First-principles data

Compound  Symmetry  Method  Energy of formation [eV/atom]
LiLaS2  I-4m2  HSE06  -2.03